First-principles data

r2SCAN run on Zr3Ru (#71) finished: elastic shear modulus = 59.8 GPa, elastic modulus (E) = 154 GPa, Poisson's ratio σ = 0.28, density = 7.74 g/cc, inverse volume compressibility = 119 GPa, A_U = 0.26
r2SCAN run on ScCoBN (#129) finished: net spin moment = 0.02 Bohr magnetons per atom
r2SCAN run on NbCrCo (#74) finished: main component V_zz of the EFG tensor at Nb = -1.44 ×10²¹ V/m², η of the EFG at Nb = 0.55, absolute value of the nuclear quadrupole coupling constant of niobium = 11.2 MHz, highest NQR transition frequency for Nb = 1.81 MHz, main component V_zz of the EFG tensor at Cr = -1.77 ×10²¹ V/m², η of the EFG at Cr = 0.62
r2SCAN run on LiEuH3 (Pm-3m) finished: electronic DOS at the Fermi energy = 0.044 per eV per atom
r2SCAN run on HfZrW4 (F-43m) finished: imaginary dielectric function ε_2 (interband only) at 0.5 eV = 15, imaginary dielectric function ε_2 (interband only) at 0.75 eV = 21, imaginary dielectric function ε_2 (interband only) at 1 eV = 29, imaginary dielectric function ε_2 (interband only) at 1.25 eV = 30, imaginary dielectric function ε_2 (interband only) at 1.5 eV = 32, imaginary dielectric function ε_2 (interband only) at 2 eV = 31
r2SCAN run on HfTi2B4 (#71) (remark: metallic, and in good metals electrons carry most of the heat) finished: B/G ratio = 1.04, longitudinal wave velocity = 8.49 km s⁻¹, S-wave velocity V_S = 5.51 km s⁻¹, mean sound speed = 6.05 km s⁻¹, Debye temperature = 827 K, minimum phonon thermal conductivity = 2.3 W/(m K)
r2SCAN run on SrZnO2 (Pna21) finished: hydrostatic pressure coefficient of the energy gap = 23.2 meV/GPa, calculated bandgap volume deformation potential α_V = -2.10 eV, calculated derivative of the smallest direct gap with respect to ln V = -2.10 eV, inverse volume compressibility = 90.5 GPa
r2SCAN run on Sc5Mg2Fe2 (#64) finished: magnetic moment at the Fe site = 2.03 μ_B
r2SCAN run on CaPt4P2 (#136) finished: electronic density of states N(E_F) with SO coupling = 0.40 per eV per atom, cohesive energy with SOC = 4.94 eV atom⁻¹
r2SCAN+rVV10 run on SrCd(OH)2Cl2 (#156) finished: average volume per atom = 16.2 A^3/atom
r2SCAN run on Sr2Rh4InBi3 (P-4m2) finished: formation energy per atom = -0.50 eV atom⁻¹
r2SCAN run on Nb3Fe (Pm-3n) finished: Bader partial charge averaged over Nb sites = 0.31 e, Bader partial charge averaged over Fe sites = -0.92 e